Calculated properties

formula; symmetry; system; theory; remark; result
two-atom system of uncharged C and Cr in free space; -; most stable electronic state found within the spin-unrestricted approach; scalar-relativistic r2SCAN; spin-contaminated, so the true ground state's may differ; "2M_S at R = 0.9 Å 2; 2M_S at R = 1.4 Å 2"
Cs5Hg19; I4/m; r2SCAN structure; PBEsol + Boltzmann transport with a constant mean free path; the same calculation in r2SCAN missed its lab check; "ordinary low-field Hall coefficient RH for B ∥ a at 295 K (negative for electrons) -31.0 ×10⁻¹⁰ m³/C; weak-field ordinary Hall constant at 295 K for a c-axis field (positive if hole-like) -18.4 ×10⁻¹⁰ m³/C; ordinary ⟨RH⟩ (295 K, B → 0, orientation average) -26.8 ×10⁻¹⁰ m³/C"
reaction Mo(PhMe)2* → Mo(cyclo[C(CH2)CHCHCHCHCH])(PhMe)* + H* on Mo(110); -; -; RPBE//rev-vdW-DF2; this method puts whole depositions too far uphill; surface reaction energy ΔE, each adsorbate in its own cell -2.07 eV
freestanding Hf₀.₅Zr₀.₅O₂ membrane with (001) faces and 6 cation layers, derived from the polar oIII polymorph (Pca2_1); -; polar axis ∥ c, alternating Hf/Zr planes, 2 × (O → 2 F) per face per 26 Å², +/− faces from as-cut P; r2SCAN+rVV10; "not checked against measurements; the film left that phase as it relaxed, and what it became depends on the search"; "interplanar spacing of cation planes 1 and 2, indexed from the surface the polarization points toward 2.818 angstrom; interplanar spacing of cation planes 2 and 3, indexed from the surface the polarization points toward 2.325 angstrom; interplanar spacing of cation planes 3 and 4, indexed from the surface the polarization points toward 2.825 angstrom; interplanar spacing of cation planes 4 and 5, indexed from the surface the polarization points toward 2.325 angstrom; interplanar spacing of cation planes 5 and 6, indexed from the surface the polarization points toward 2.818 angstrom"
FeSi-type RuSi; -; iron interstitial defect (Feᵢ); r2SCAN meta-GGA; this charge state isn't settled; shortest Fe–Si separation, defect charge 0 2.06 angstrom
amorphous Al2SiO5; -; reaction Si-O + H2O → Si-OH + H-O of one molecule with one Si-O bond, at one 1.66 Å bond picked as typical, with the attacked Si bonded to 4 O, and the leaving O to 1 Si and 2 Al at angles of 106° and 116° to the bond; rev-vdW-DF2 on r2SCAN+rVV10 geometries; "barely checked against measurements; a learned potential made the glass; other bonds change too; probably about 0.2 eV too low, to judge by coupled cluster on molecules; the search is unsure in glasses with a metal; the highest of 2 saddles; the attacked bond doesn't fully break; a higher saddle may lie on the way"; barrier height ΔE‡ relative to the infinitely separated molecule and glass 1.25 eV
amorphous indium gallium zinc oxide with an atomic ratio of In:Ga:Zn = 5:1:6; -; "O atom (bonded to 2 In, 1 Ga and 1 Zn; 3.35 Å from the defect) at an O vacancy (charge 0; the missing O was bonded to 1 In, 1 Ga and 1 Zn; nearest metals Zn at 1.5 Å, Ga at 1.7 Å, In at 2.7 Å, Zn at 3.2 Å and Zn at 3.4 Å)"; r2SCAN meta-GGA; "such values missed their lab check; a learned potential made the glass; it may ionize in a larger cell"; "¹⁷O quadrupole coupling C_Q (eQV_zz/h) 2.11 MHz; η (EFG) 0.65"
α-Al₂O₃; R-3c; vacancy–chlorine defect pair (VAl–ClO), charge -1, spin 1/2, about C1 symmetry, nucleus: Al with 6 O at 1.82 to 1.99 Å, 1.93 Å from the atom with the most spin; HSE06 hybrid DFT; -; "integrated spin magnetization in the atom's Voronoi volume -0.006 electrons; local s-channel spin population (PAW-sphere projection) -0.003 electrons; p-projected spin magnetization within the atom's PAW sphere -0.004 electrons; Nd↑ − Nd↓ in the atom's PAW sphere -0.001 electrons"
gaseous NiHF⁻; -; doublet, anion of: fluorohydridonickel; ωB97X-D3(BJ); -; "Hirshfeld atomic charge of Ni -0.28 e; Hirshfeld atomic charge of H -0.25 e; Hirshfeld atomic charge of F -0.47 e; Hirshfeld spin on Ni 0.98; Hirshfeld spin on H 0.00; Hirshfeld spin on F 0.02"
rutile GeO₂; -; oxygen–germanium divacancy (VO–VGe), charge -1, spin 1/2, about Cs symmetry, nucleus: O with 2 Ge at 1.90 to 1.91 Å, with the most spin; HSE06 hybrid DFT; -; p-projected spin magnetization within the atom's PAW sphere 0.713 electrons
amorphous HfO2 with 6.7 OH per nm²; -; "tetrakis(dimethylamido)hafnium adsorbed on a full inhibitor layer of pivalic acid (bound by tBuCOOH + OH* → C5H9O2* + H2O; 3.3 per nm²), less one molecule per cell,, 1.19 nm² cell, gas at 10 Pa"; transition-state theory on r2SCAN+rVV10; "not checked against measurements; one patch of a glass that a learned potential made; with estimated vibrations"; log₁₀ of the equilibrium fractional surface coverage of the undissociated molecule at 250 °C, reactions excluded -6.0
cation-deficient wurtzite Al₀.₇₅Sc₀.₂₅N with 2.08% of cation sites vacant to compensate O on 6.25% of anion sites; -; (0001) epitaxial film, -1% biaxial strain, alloy modeled by one Al₃₅Sc₁₂N₄₅O₃ SQS; r2SCAN meta-GGA; not checked against measurements; "ε11^S (static, ⊥ c) 8.76; low-frequency dielectric constant for E ∥ c, clamped cell 11.17"
gas-phase reaction InH2(SiMe3) → InH2 + SiMe3; -; -; PBE0-D3(BJ); -; "In-L bond length in the reactant (L = leaving ligand, bound through Si) 2.589 angstrom; Wiberg-Mayer bond order to the leaving group (total) 0.92; relaxed force constant of the dissociating bond 115 N/m; total Bader charge of the departing ligand in the reactant complex -0.03 e; De to unrelaxed fragments 261 kJ mol⁻¹"
pristine Si(100) in the p(2×2) buckled-dimer reconstruction after an uptake of 1.7 HBr nm⁻²; -; recoil ejection of Br from the surface, topmost Br, bonded to 1 surface Si atom, initial velocity along the outward normal, 1.18 nm² supercell, T = 0 K; PBEsol on r2SCAN geometries; the same calculation in r2SCAN missed its lab check on differences between elements' cohesive energies; unrelaxed removal energy of neutral Br (all atoms fixed) 3.83 eV
wurtzite AlN co-doped with Ca (16.7% of cation sites) and Hf (16.7% of cation sites); -; (0001) film, εxx = εyy = -3%, single SQS cell (Al₃₂Ca₈Hf₈N₄₈), single ferroelectric domain; r2SCAN meta-GGA; the same calculation in r2SCAN+rVV10 missed its lab check; effective piezoelectric coefficient d33,f of a clamped film along the film normal 3.37 pm/V
hexagonal La2O3; P-3m1; Ru on La's site; r2SCAN with HSE06 band edges; "less sure for a partly filled d or f shell; r2SCAN misplaces the host's 4f levels; the host's gap may be too narrow"; "(-1/-2) defect level above the top of the valence band 3.74 eV; (-1/-2) defect level below the bottom of the conduction band 1.54 eV; (-2/-3) defect level above the top of the valence band 4.11 eV; (-2/-3) defect level below the bottom of the conduction band 1.17 eV"
TiAl; P4/mmm; 1/2[1-10](111) slip, ε∥ = −2% (biaxial, in-plane, tension positive); PBEsol on r2SCAN geometries; not checked against measurements; γus (normal and lateral relaxation) 551 mJ/m²
Te at the Σ9 (221)[1-10] symmetric tilt grain boundary in fcc Cu; -; substituting on the most compressed Cu site, one solute atom per 0.77 nm²; r2SCAN meta-GGA; this method missed its lab check; E_seg relative to a substitutional site in bulk Cu (negative if bound) 0.14 eV
protolytic elimination of HF from SiF₄ + CH₃OH to form SiF₃OCH₃ in the gas phase; -; -; ωB97M-V//ωB97X-D3(BJ); -; "298 K reaction enthalpy 25.6 kJ mol⁻¹; Gibbs free energy of the products relative to the reactants at 100 °C and 1 bar 25.1 kJ mol⁻¹; Gibbs free energy of the products relative to the reactants at 200 °C and 1 bar 25.4 kJ mol⁻¹; Gibbs free energy of the products relative to the reactants at 300 °C and 1 bar 25.6 kJ mol⁻¹; Gibbs free energy of the products relative to the reactants at 400 °C and 1 bar 25.8 kJ mol⁻¹"
one Cr atom on free-standing monolayer 1T-TiS2 with one S vacancy in the upper face; -; -; HSE06+rVV10 on r2SCAN+rVV10 geometries; "not checked against measurements; assumes that the spin changes freely"; "activation energy for passing through the sheet from above, starting from the landing site 1.62 eV; permeation barrier through the sheet from the lower side, relative to the adsorption site where the atom lands 1.90 eV"
gas-phase reaction TaCl3 → TaCl2 + Cl; -; -; a collision-limit estimate on ωB97M-V//PBE0-D3(BJ) with Lindemann falloff; "not checked against measurements; spin-contaminated; a ground state's spin is unsure; the products need a change of spin"; log10 of the upper-bound first-order rate constant (s⁻¹) at 300 °C under 100 Pa of N₂ -28.8
atom of hydrogen bound to the silicon-terminated (111) face of CoSi₂ already covered with 6.3 CH₂CHCH₂ units per square nanometer; -; lateral cell area: 1.12 nm²; rev-vdW-DF2; "the surface itself rearranges; the search may have missed a lower arrangement of the layer"; d_min(H–Co), adsorbate H to surface Co 1.49 angstrom
alpha-AlF₃; R-3c; substitutional arsenic on the fluorine site (AsF); DD-RSH-CAM; -; PL FWHM (300 K, electron capture, initial charge +2) 1.02 eV
Ta₂Be₁₇; R-3m; r2SCAN-relaxed structure; HSE06 + Boltzmann transport with a constant mean free path; the same calculation in r2SCAN missed its lab check; "ordinary low-field Hall coefficient RH for B ∥ a at 295 K (negative for electrons) 4.01 ×10⁻¹⁰ m³/C; weak-field ordinary Hall constant at 295 K for a c-axis field (positive if hole-like) 0.804 ×10⁻¹⁰ m³/C; ordinary ⟨RH⟩ (295 K, B → 0, orientation average) 2.94 ×10⁻¹⁰ m³/C"